First-principles data

crystal, space group, case, method, E_f [eV atom⁻¹]
V₃S₄, "C2/m, monoclinic", nonmagnetic calculation, r2SCAN, -1.12
Li2SnGe2O7, C2/c, -, r2SCAN, -1.93
NbRhSb, "P6₃mc, hexagonal", -, r2SCAN, -0.46
NaCuSc₂S₄, "Cmcm, orthorhombic", -, r2SCAN+rVV10, -1.75
HgPdSe₂, "C2/m, monoclinic", -, optB86b-vdW, -0.23
CaNiO3, Pnma, no spin, r2SCAN+U, -1.73
KInSe₂, "I4̄2d, tetragonal", -, r2SCAN+rVV10, -1.06
CuHgTeI, "Pmc2₁, orthorhombic", -, r2SCAN+rVV10, -0.18
(HPOF₂)(PF₃), "P2₁/m, monoclinic", -, r2SCAN+D4, -2.21
ZrTi₃Sb₂, "P3̄m1, trigonal", -, r2SCAN, -0.51
V2Fe4ZnSn, P4/mmm, -, r2SCAN, 0.04
TlRhF₆, "R3̄, rhombohedral", -, r2SCAN, -1.89